vdW-DF-cx gives In2As2Te5 (P-3m1) a magnetization M of 0.00 μ_B/atom.

r2SCAN gives cubic Pu$_{3}$Al (Pm-3m) a magnetization M of 4.39 μ_B/atom.

r2SCAN gives orthorhombic NaSCN (Pnma) a magnetization M of 0.00 μ_B/atom.

r2SCAN gives orthorhombic MgIn$_{2}$O$_{4}$ (Imma) a magnetization M of 0.00 μ_B/atom.